Computed values

Compound; Symmetry; Case; Functional; Result
AlSbI5; C2; element: Sb; r2SCAN+rVV10; "Vzz(Sb) -38.55 10²¹ V/m²; EFG asymmetry parameter η at Sb 0.62; CQ(¹²¹Sb) 506.1 MHz; max ν_NQR(¹²¹Sb) 142.5 MHz"
PtSSb; P213, cubic; -; r2SCAN+rVV10; "Vzz(Sb) 29.32 10²¹ V/m²; EFG asymmetry parameter η at Sb 0.00; max ν_NQR(¹²¹Sb) 115.5 MHz"
Sb2Zn; I41/amd, tetragonal; -; r2SCAN+rVV10; "Vzz(Sb) -36.03 10²¹ V/m²; EFG asymmetry parameter η at Sb 0.53; max ν_NQR(¹²¹Sb) 135.25 MHz"
SbSeTh; P4/nmm, tetragonal; -; r2SCAN+rVV10; "Vzz(Sb) -26.93 10²¹ V/m²; EFG asymmetry parameter η at Sb 0.00; max ν_NQR(¹²¹Sb) 106.1 MHz"
cesium monoantimonide; I41/a, tetragonal; -; r2SCAN+rVV10; "Vzz(Sb) -44.87 10²¹ V/m²; EFG asymmetry parameter η at Sb 0.46; max ν_NQR(¹²¹Sb) 170.27 MHz"
K2Sb4Zn; I-42d, tetragonal; -; r2SCAN+rVV10; "Vzz(Sb) -34.62 10²¹ V/m²; EFG asymmetry parameter η at Sb 0.64; max ν_NQR(¹²¹Sb) 127.55 MHz"